Computed values

diamond cubic elemental silicon, interstitial chromium (Cr_i), charge +1, spin 5/2, about Td symmetry, nucleus: Si with 4 Si at 2.33 to 2.35 Å, 4.8 Å from the atom with the most spin, mean of 4 alike by HSE06 (remark: the isotropic part lacks core polarization) -> isotropic hyperfine interaction with the ²⁹Si nucleus -3.37 MHz, ²⁹Si anisotropic hyperfine parameter b (with A∥ = a + 2b) -0.21 MHz